First-principles data

With PBEsol, we obtain for V$_\text{Ba}^{×}$ (next to 12 Ba and 2 Ca) in CaBa$_{3}$ (P4/mmm, no. 123) (32-atom cell) a near-Fermi-level density of states (DOS, window half-width ≈ 0.4 eV) of 1.573 states/eV per atom.
Calculations on BaCsTeF (P4/nmm, no. 129) with SCAN0 yield a theoretical bandgap of 2.73 eV.
With HSE06, we obtain for a film with its surfaces parallel to the (100) planes of KGeF$_{3}$ (about 14 Å thick (on the ordered crystal's own axes)) a theoretical lowest direct band-gap energy E$_{dir}$ of 4.508 eV.
With r2SCAN, we obtain for Ga$_{3}$FeLa$_{3}$Ge$_{2}$ (P$\bar{6}$2m, no. 189) a V/N of 22.0 Å³ per atom.
With PET-OMat-S (machine-learned potential), we obtain for Pd$_\text{Pt}$ in Al$_{3}$CuNi$_{3}$Pt (P4mm, no. 99) (1 in 4) a substitution energy E$_{sub}$ of 0.13 eV.
With r2SCAN+D3(BJ), we obtain for Al$_\text{Ti}$ in TiCu$_{2}$Ag$_{2}$S$_{4}$ (I$\bar{4}$2m, no. 121) (1 in 4) (remark: doubtful: the moment doesn't fit the electron count, so bands are partly filled on this k-mesh) a total magnetization of the cell of 0.851 μ_B and a max. atomic spin moment m$_{s}$ of 0.086 μ_B.
Calculations on V$_\text{Ge}^{×}$ in Co$_{2}$La$_{5}$Ge (Fmmm, no. 69) (32-atom cell) with BEEF-vdW yield a near-Fermi-level density of states (DOS, window half-width ≈ 0.4 eV) of 1.032 states/eV per atom.
With r2SCAN+D3(BJ), we obtain for a neutral Ga antisite on the Sb site (GaSb) (site 3 of 5) in In3GaAlSb5 (Imm2) (30-atom cell, from the pure elements) a formation energy E$_{f}$ of 1.53 eV.
Calculations on EuLi$_{2}$GeS$_{4}$ (I$\bar{4}$2m, no. 121) with r2SCAN yield a formation enthalpy of -1.44 eV atom⁻¹.
With SevenNet-0 (machine-learned potential), we obtain for the (110) surface of BaSiF6 (Fm-3m) (12.1 Å film) a surface energy of 0.53 J/m^2.
Calculations on RhIrTi$_{4}$ (110) (P4/mmm, no. 123) (8.6 Å film) with rev-vdW-DF2 yield a near-Fermi-level density of states (DOS, window half-width ≈ 0.2 eV) of 1.074 states/eV per atom.
With HSE06, we obtain for Hf$_\text{Zr}$ (site 1 of 2) in Ru$_{2}$MoZr$_{3}$Si$_{3}$ (Cm, no. 8) (1 in 9) a near-Fermi-level density of states (DOS, window half-width ≈ 0.4 eV) of 0.226 states/eV per atom.
Calculations on Heusler SnPd$_{2}$Hf (110) (11.5 Å film) with PBEsol yield a near-Fermi-level density of states (DOS, window half-width ≈ 0.2 eV) of 0.629 states/eV per atom.
Calculations on iron tetraboride (001) (Pnnm, no. 58) (4.5 Å film) with PBEsol yield a near-Fermi-level density of states (DOS, window half-width ≈ 0.2 eV) of 0.437 states/eV per atom.
With r2SCAN, we obtain for LiLuNiGe (F-43m) a theoretical lowest direct band-gap energy E$_{dir}$ of 1.083 eV.
With LDA, we obtain for Pt substituting for Ir (site 1 of 3) in Sr2MgIr4Sb3 (C222) (1 in 12) (remark: doubtful: it includes the strain energy of another functional's geometry) a substitution energy E$_{sub}$ of -0.35 eV.